Pb2SnTiO6 in Pmm2 was studied in PBE (remark: doubtful), where its hole effective mass (harmonic mean over directions) equals 0.697 m₀.
Within GLLB-SC, a 2D sheet of InSbSe2Te is found to have a hole effective mass (harmonic mean over directions) of 0.378 m₀.
Within LDA, a 2D sheet of In6Se5S (remark: doubtful) is found to have a hole effective mass (harmonic mean over directions) of 4.610 m₀.
Al2B3N3P2 in Cm (at 15 GPa) was studied in PBE (remark: doubtful), where its hole effective mass (harmonic mean over directions) equals 0.441 m₀.
Within PBE, CsKTeCl6 in F-43m (-2% uniaxial strain along [110]) (remark: doubtful) is found to have a hole effective mass (harmonic mean over directions) of 2.232 m₀.
Ga2AlP3 in I-4m2 (on the lattice of Ga2AlAs3) was studied in rSCAN, where its hole effective mass (harmonic mean over directions) equals 0.229 m₀.
α-quartz SiO2 in P3221 was studied in PBE (remark: doubtful), where its hole effective mass (harmonic mean over directions) equals 3.200 m₀.
Within PBE+D3(BJ)+U, wurtzite-derived zinc silicon nitride is found to have a hole effective mass (harmonic mean over directions) of 1.236 m₀.
Within PBE, a 2D sheet of ordered Hf0.5Zr0.5S2 is found to have a hole effective mass (harmonic mean over directions) of 0.262 m₀.
Within r2SCAN+D3(BJ), MgSn3O4 in Pmm2 is found to have a hole effective mass (harmonic mean over directions) of 0.588 m₀.
Within PBEsol, ordered Sn1.5Si1.5N4 in Pm (-1.2% biaxial strain in the (010) plane) (remark: doubtful) is found to have a hole effective mass (harmonic mean over directions) of 2.418 m₀.
Within LDA, Mg3CdZn2O6 in Cm (remark: doubtful) is found to have a hole effective mass (harmonic mean over directions) of 0.860 m₀.